formula, symmetry, theory, remark, magnetic moment [μB/atom]
Ba2CuO3, "Immm, No. 71", r²SCAN+rVV10, -, 0.0
K2BeF4, "Pnma, No. 62", r²SCAN+rVV10, -, 0.0
SrAg2MnV2O8, "C2/c, No. 15", r²SCAN+U, the magnetic order is undecided, 0.4
sinhalite (MgAlBO4), -, r²SCAN+rVV10, -, 0.0
Cr23C6-type Fe23B6, -, r²SCAN, -, 2.0
rhombohedral Ba2BiSbO6, -, r²SCAN, -, 0.0
Lu2CdO4, "Pnma, No. 62", r²SCAN, -, 0.0
CuAuTeSe3, P21/m, HSE, -, 0.0
YMg2In3, "Pmmm, No. 47", r²SCAN, -, 0.1
IrP3O9, P-1, r²SCAN+rVV10, -, 0.0
MgGa2S4, "P-3m1, No. 164", r²SCAN+rVV10, -, 0.0
CaTeO3, P21, r²SCAN+rVV10, -, 0.0
Sr2ZnSi2O7, P-421m, r²SCAN, -, 0.0
ScAl7N8, "Cm, No. 8", r²SCAN, -, 0.0
Sc5BS4, "I4/m, No. 87", r²SCAN, -, 0.0
cubic HgF2, -, r²SCAN+rVV10, -, 0.0
Ho3N2Se, "P-3m1, No. 164", r²SCAN, 4f moments left out, 0.0
YRhSi, Pnma, r²SCAN, -, 0.0
CsHoTe2, R-3m, r²SCAN+rVV10, 4f moments left out, 0.0
AgCuSnTe3, "Cc, No. 9", r²SCAN+rVV10, -, 0.0
La3PbN, Pm-3m, r²SCAN+rVV10, -, 0.0
YNi2B2C, "I4/mmm, No. 139", r²SCAN, -, 0.0
CsRbO6, "I4/mcm, No. 140", r²SCAN+rVV10, the magnetic order is undecided, 0.1
CrSbO4, "Cmmm, No. 65", r²SCAN+U, -, 0.0